First-principles data

[PBE] ordered Zr0.5Ti0.5Si (100) surface (Pmn21, orthorhombic), 3.7 Å slab: mean distance to the nearest neighbour = 2.523 Å, distance between the film's outermost nuclei = 2.111 Å, shortest distance between two atoms = 2.409 Å
[PBEsol] Heusler TiRu2Al (Fm-3m), (110) surface, 6.4 Å film: mean distance to the nearest neighbour = 2.535 Å, distance between the film's outermost nuclei = 4.423 Å, shortest distance between two atoms = 2.518 Å